DFT results

ThH2Br2 (space group R-3m) | r²SCAN+rVV10 | splitting of the top two valence bands: 0.47 eV
V₂O₃(OH) (space group Pm, #6) | r²SCAN+U | magnetic moment per atom: 0.43 μB/atom
Dion–Jacobson layered perovskite CsBiNb₂O₇ | r2SCAN | theoretical min. direct gap: 3.12 eV | theoretical electronic band gap Eg with SOC included: 3.04 eV
RbBaMnO₄ (space group Pnma, #62) | r²SCAN+U | effective density of states at the valence band edge at room temperature: 1.6e+20 per cm³ | splitting between the top valence band and the next same-spin band: 0.00 eV | depth of the opposite-spin valence-band top below the VBM: 1.25 eV
CuTiSn₂S₅ (space group Cmc2₁, #36), 119Sn Mössbauer parameters | r²SCAN+rVV10 | average Mössbauer isomer shift (IS) referenced to CaSnO₃ or SnO₂: 3.15 mm/s
SrLaSbTe (space group R3m) | r²SCAN+rVV10 | Sr-site Vzz: -0.21 ×10²¹ V/m² | asymmetry parameter of the electric field gradient at Sr: 0.00 | size of the Sr NMR quadrupolar coupling CQ: 1.58 MHz | highest NQR transition frequency for Sr: 0.264 MHz | La-site Vzz: 1.42 ×10²¹ V/m² | asymmetry parameter of the electric field gradient at La: 0.00
ordered Nb₂W₂.₅Mo₀.₅ (space group P4/mmm, #123) | r2SCAN | elastic constant C11: 425 GPa | elastic constant C12: 172 GPa | elastic constant C13: 168 GPa | elastic constant C33: 424 GPa | elastic constant C44: 80.0 GPa | elastic constant C66: 77.0 GPa
Tl₂W₂O₇ (space group P2₁/c, #14) | r2SCAN | ΔHf: -2.00 eV per atom